DFT results

hydroxylated α-cristobalite SiO2(101) (single silanols, 4.9 OH/nm²), reaction O-Si(NMe2)3* + NH3 → O-Si(NH2)(NMe2)2* + HNMe2 (co-reactant's ligand exchange; following O-H* + Si(NMe2)4 → O-Si(NMe2)3* + HNMe2; the grafted Si is bonded to one O of the surface), 1.63 nm² supercell by RPBE//r2SCAN+rVV10 (remark: r2SCAN+rVV10 missed its lab check on barriers; a higher saddle may lie on the way) -> energy barrier relative to the adsorbed reactants 1.81 eV, transition state energy ETS referenced to the non-interacting reactants 1.49 eV, reverse activation barrier Ea,r with respect to the adsorbed products 1.99 eV
F-covered Ge(110) with one adatom bound to each topmost Ge, etch step (*Ge)(*GeF)2GeF + HCl(g) → (*Ge)(*GeF)GeClF + *GeHF (HCl breaking the Ge-Ge chain bond), 1.36 nm² surface cell by r2SCAN+rVV10 (remark: this method missed its lab check on barriers) -> activation barrier relative to the adsorbed reactants 1.75 eV, transition state energy ETS referenced to the free reactants 1.39 eV, back-reaction barrier 1.07 eV, overall energy barrier (largest rise from any state to a later one) 1.75 eV
H-covered Si(100)-(2×1) at 1 ML (one H per dimer atom), reaction Si-H* + CoCp2 → Si-Co(C5H5)* + CpH (ligand exchange on a hydrogen-ended surface), 1.18 nm² surface cell by HSE06-D3(BJ)//r2SCAN+rVV10 (remark: not checked against measurements; a spin crossing wasn't calculated; its electronic state is in doubt) -> forward barrier, highest climb from a minimum to a saddle point 1.19 eV, relative energy of the transition state (zero = separated reactants) 0.60 eV, reverse barrier (largest rise from a minimum to a saddle) 0.32 eV